Simulation summary

1. Nb2Ni3Ga (P63/mmc): DFT (PBE) magnetic moment 0.00 μB/atom
2. Sr2NdIn intermetallic (Fm-3m, No. 225): WC magnetic moment 1.15 μB/atom
3. lithium vanadium niobium oxide (Li2V3NbO8) (Cc, No. 9): PBE+U magnetic moment 0.00 μB/atom
4. KCrV2O7 (P2/c): PBE+U magnetic moment 0.27 μB/atom
5. lithium nickel fluoride (Li4NiF7) (F-43m, No. 216): DFT (PBEsol) magnetic moment 0.08 μB/atom
6. nickel aluminum fluoride (NiAlF5) (C2/m, No. 12), under biaxial strain of +0.8% in the (001) plane: r2SCAN meta-GGA magnetic moment 0.00 μB/atom
7. silver copper oxide (AgCuO4) (Imma, No. 74), +2% uniaxial deformation along [010]: DFT-LDA magnetic moment 0.01 μB/atom
8. ruthenium niobium oxide (RuNbO4) (Cmmm, No. 65), at the lattice parameters of VNbO4: revPBE magnetic moment 0.15 μB/atom
9. ThFe2 (Fd-3m), at 12 GPa: DFT (PBEsol) magnetic moment 0.79 μB/atom
10. CdCl2-type NiCl2 (R-3m, No. 166): LDA+U magnetic moment 0.67 μB/atom
11. strontium calcium ruthenium oxide (SrCaRu2O6) (Imm2, No. 44), -1.5% uniaxial deformation along [100]: DFT (PBEsol) magnetic moment 0.36 μB/atom
12. ilmenite-type MnGeO3 (R-3, No. 148), under 5 GPa pressure: r2SCAN meta-GGA magnetic moment 0.00 μB/atom
13. manganese zinc oxide (MnZnO3) (R32, No. 155), +3% biaxial strain in (0001), no Poisson relaxation: DFT-LDA magnetic moment 0.00 μB/atom
14. huntite-type LaFe3B4O12: DFT (PBEsol) (remark: not the ground state) magnetic moment 0.75 μB/atom
15. Ruddlesden-Popper La2CoO4 (I4/mmm, No. 139), under biaxial strain of +2% in the (110) plane: DFT (PBE) magnetic moment 0.23 μB/atom
16. Sr3ZrTiRuO9 (P3m1, No. 156), -2.4% uniaxial deformation along [0001]: HSE06 hybrid DFT magnetic moment 0.13 μB/atom